Simulation summary

Crystal & Symmetry & Functional & Result \\
\hline
C$_{12}$H$_{22}$O$_{2}$ & P2$_{1}$ & r2SCAN+rVV10 & formation energy -0.23 eV per atom \\
Yb3Ni7B2 & P63/mmc & r2SCAN meta-GGA & Fermi-level DOS projected onto Yb 5d orbitals (per eV per Yb atom) 0.27; Fermi-level DOS projected onto Yb 4f orbitals (per eV per Yb atom) 3.56; Fermi-level DOS projected onto Ni 3d orbitals (per eV per Ni atom) 0.30; Fermi-level DOS projected onto B 2p orbitals (per eV per B atom) 0.17 \\
Ba$_{3}$Zn$_{9}$In$_{2}$ & Immm & r2SCAN meta-GGA & reflectivity at 450 nm 65 %; reflectivity at 550 nm 65 %; reflectivity at 633 nm 62 %; reflectivity at 650 nm 61 % \\
FrNbBr6 & C2/c & r2SCAN+rVV10 & convex hull distance ΔE$_{hull}$ 0.0 meV per atom; ρ$_{calc}$ 4.98 g/cm³; ΔH$_{f}$ (incl. SOC) -1.314 eV per atom \\
PaPt$_{5}$ & F-43m & r2SCAN meta-GGA & mean atoms-in-molecules (AIM) basin volume for Pa 17.9 Å3; mean atoms-in-molecules (AIM) basin volume for Pt 17.2 Å3 \\
Pb$_{2}$TiVO$_{6}$ & I4mm & HSE06 hybrid DFT & computed smallest direct gap 3.36 eV; computed electronic band gap E$_{g}$ with SOC included 3.31 eV \\
C$_{6}$H$_{12}$CaO$_{12}$S$_{2}$ & P-1 & r2SCAN+rVV10 & computed smallest direct gap 4.27 eV \\
KSr$_{2}$Ta$_{3}$O$_{10}$ & P4/mmm & r2SCAN + spin-orbit coupling & r²SCAN bandgap including SOC 2.58 eV \\